Nb (Im-3m), Cu on Nb's site at the 1/2⟨111⟩ edge dislocation, Burgers vector 1/2⟨111⟩, line along ⟨112⟩, glide plane (110), one defect per 8.0 Å of line / GGA-PBEsol / distance from Cu to its nearest atom (in the bulk): 2.81 Å / Löwdin charge of Cu (in the bulk): 0.63 e
carborundum (P6₃mc, #186), Si-site Cu at the Si-core Frank partial dislocation of vacancy character, 4H polytype, b = 1/4[0001], u = ⟨11-20⟩, stacking-fault plane (0001), lowest-energy core model found, linear defect density 1 per 12.3 Å / r²SCAN / distance from Cu to its nearest atom (at the core, charge -1): 2.04 Å / Löwdin charge of Cu (at the core, charge -1): 0.91 e / distance of its best site from the core's centre (charge -1): 2.2 Å / excess Voronoi volume of its best site in the clean core (charge -1): 13.7 %
germanium (Fd-3m, #227), interstitial copper atom at a 90° Shockley partial dislocation, Burgers vector 1/6⟨112⟩, line along ⟨110⟩, glide plane (111), core structure: glide set, with the single-period reconstruction, one defect per 16.1 Å of line / r²SCAN / distance from Cu to its nearest atom (in the bulk, charge +1): 2.45 Å / Löwdin charge of Cu (in the bulk, charge +1): 0.83 e
GaAs (F-43m), Cu on Ga's site at the perfect screw dislocation, Burgers vector 1/2⟨110⟩, line along ⟨110⟩, core structure: glide set, reconstructed with a double period, one defect per 16.0 Å of line / r²SCAN / distance from Cu to its nearest atom (in the bulk, charge -2): 2.35 Å / Löwdin charge of Cu (in the bulk, charge -2): 0.74 e